Relaxed structures from a DFT study of a free-standing 1.27 nm diameter [110] nanowire of Co (Fm-3m); 30 atoms per repeat

They can include metastable forms, forms that only their symmetry keeps from distorting, and reference structures, such as a clean host or a free molecule. Many lattices were held, and may come from another functional.

A wire (30 Co atoms, net moment 50.3 μB), relaxed in PBEsol:
30
Lattice="2.4482 0 0 0 23.2 0 0 -11.6 20.0918" pbc="T F F"
Co 0 5.095 5.111
Co 1.224 7.195 5.108
Co 1.224 3.019 5.152
Co 0 9.252 5.164
Co 0 3.693 7.047
Co 1.224 5.793 7.042
Co 0 7.922 7.046
Co 1.224 1.623 7.092
Co 1.224 9.991 7.085
Co 1.224 0.258 9.055
Co 0 2.27 9.059
Co 1.224 4.415 9.066
Co 0 6.495 9.062
Co 1.224 8.634 9.051
Co 0 10.688 9.066
Co 0 0.912 11.026
Co 1.224 2.966 11.04
Co 0 5.105 11.03
Co 1.224 7.185 11.025
Co 0 9.33 11.033
Co 1.224 11.342 11.037
Co 1.224 1.609 13.006
Co 0 3.678 13.046
Co 1.224 5.807 13.049
Co 0 7.907 13.044
Co 1.224 9.977 12.999
Co 0 2.348 14.927
Co 1.224 8.581 14.94
Co 1.224 4.405 14.984
Co 0 6.505 14.98
